amorphous SiO$_{2}$ slab with an areal density of 4.1 OH per nm², etch step (*O)2SiF2 + HF(g) + HF(g) → (*O)SiF3 + *OH + HF(g) (HF breaking the Si-O back bond, with a second HF as the proton's relay), starting geometry around one Si atom: Si-F bonds of 1.58 and 1.58 Å, Si-O bonds of 1.59 and 1.61 Å, in a cell of 1.45 nm² by RPBE//r²SCAN+rVV10 (remark: not checked against measurements; one patch of a glass that a learned potential made; one site of one small amorphous model; the reference surface relaxed to a lower form; the surface is metastable, as it has a lower form) => ΔE$_{co}$-ads of the two molecules prior to reaction (negative means binding) -0.63 eV, energy change of reaction, separated reactants to products after desorption -0.07 eV, ΔE (separated reactants → separated products, best site) -0.58 eV, reaction energy from the separated reactants to the adsorbed products, before desorption -0.42 eV
β-Si$_{3}$N$_{4}$(0001) with NH$_{2}$ and NH coverages of 6.0 and 6.0 nm⁻², etch step (*N)2(*NH)Si(OH) + HF(g) + H2O(g) → (*N)2(*NH)SiF + H2O(g) + H2O(g) (HF replacing OH, with H2O as the proton's relay), cell area 1.50 nm² by HSE06-D3(BJ)//r²SCAN+rVV10 with a ωB97M-V cluster correction (remark: not checked against measurements) => pre-reaction coadsorption energy of the two molecules (negative values indicate binding) -1.21 eV, ΣE(isolated products) − ΣE(isolated reactants) -0.23 eV, reaction energy from separated reactants to adsorbed products -1.19 eV, E$_{des}$ (both gaseous products together) 0.96 eV
dimerized Si(100)-(2×1) with one terminal Si-H bond per dimer atom, etch step (*Si)2(*SiH)SiF + HF(g) + H2O(g) → (*Si)2SiF2 + *SiH2 + H2O(g) (HF breaking the Si-Si dimer bond, with H2O as the proton's relay; doped with P; P in place of a subsurface Si, two bonds from the site), cell area 1.18 nm² by rev-vdW-DF2//r²SCAN+rVV10 (remark: not checked against measurements; a state is metallic, and so sensitive to the k-mesh) => pre-reaction coadsorption energy of the two molecules (negative values indicate binding) -0.78 eV
Si$_{0.5}$Ge$_{0.5}$(100)(2×1) with one H per dimer atom, etch step (*Ge)2(*SiH)GeH + H2O(g) + H2O(g) → (*Ge)2(*SiH)Ge(OH) + H2(g) + H2O(g) (H2O replacing H, with a second H2O as the proton's relay), 1.22 nm² supercell by ωB97M-V//r²SCAN+rVV10 (remark: not checked against measurements; one random arrangement of the alloy) => ΔE$_{co}$-ads of the two molecules prior to reaction (negative means binding) -0.67 eV, energy change of reaction, separated reactants to products after desorption 0.10 eV, reaction energy from the separated reactants to the adsorbed products, before desorption -0.51 eV, combined desorption energy of the two gas-phase products 0.61 eV
monoclinic HfO$_{2}$($\bar{1}$11) after chlorination, carrying 2.3 terminal Cl/nm² and 6.9 bridging Cl/nm², etch step *HfCl2 + *O + HF(g) + HF(g) → *HfCl2-F + *O-H + HF(g) (HF splitting its H-F bond over HfCl2 and O, with a second HF as the proton's relay), at a site where one Hf atom starts bonded to O at 1.98, O at 2.03, O at 2.06, O at 2.17, O at 2.31, Cl at 2.42, Cl at 2.73 Å, 1.31 nm² cell by ωB97M-V//r²SCAN+rVV10 (remark: not checked against measurements; includes the strain of a crowded layer) => ΔE$_{co}$-ads of the two molecules prior to reaction (negative means binding) -0.69 eV, energy change of reaction, separated reactants to products after desorption 0.63 eV, ΔE (separated reactants → separated products, best site) -1.26 eV, reaction energy from the separated reactants to the adsorbed products, before desorption 0.05 eV
(110)-oriented germanium in which every top surface atom carries one H atom, etch step (*Ge)(*GeH)2GeH + HF(g) + H2O(g) → (*Ge)(*GeH)2GeF + H2(g) + H2O(g) (HF replacing H, with H2O as the proton's relay), cell area 1.36 nm² by HSE06-D3(BJ)//r²SCAN+rVV10 (remark: not checked against measurements) => pre-reaction coadsorption energy of the two molecules (negative values indicate binding) -0.65 eV, ΣE(isolated products) − ΣE(isolated reactants) -0.23 eV, reaction energy from separated reactants to adsorbed products -0.59 eV, E$_{des}$ (both gaseous products together) 0.35 eV
GaN(0001), with three Cl for every four top Ga atoms, etch step *GaCl + *N + HF(g) + HF(g) → *GaCl-F + *N-H + HF(g) (HF splitting its H-F bond over GaCl and N, with a second HF as the proton's relay), reactant-state bonds at one N centre: r(N–Ga) = 1.93/1.94/1.95/1.98 Å, cell area = 1.05 nm² by HSE06-D3(BJ)//r²SCAN+rVV10 (remark: not checked against measurements; other bonds change too; the polar slab has an unscreened field) => ΔE$_{co}$-ads of the two molecules prior to reaction (negative means binding) -0.89 eV, ΔE (separated reactants → separated products, best site) 0.53 eV